Simulation summary

Task: estimate the r2SCAN+rVV10 result for (0001)-oriented wurtzite Al0.67Sc0.33N between short-circuited titanium-terminated TiN(111) electrodes (10 cation planes thick, ordered alloy with zigzag chains of the rarer cation, rock-salt TiN strained to fit the film, abrupt single-domain model, at the interface that the polarization points toward) (remark: not checked against measurements; the electrode is strained by up to 5.6%).
Answer: areal density of Sc(film)–Ti(electrode) contacts 25.3 per nm², shortest Sc(film)–Ti(electrode) distance 2.78 Å, average contact length d_avg from scandium in the film to titanium in the electrode 3.68 Å, areal density of Al(film)–Ti(electrode) contacts 21.7 per nm², shortest Al(film)–Ti(electrode) distance 3.00 Å and average contact length d_avg from aluminum in the film to titanium in the electrode 3.02 Å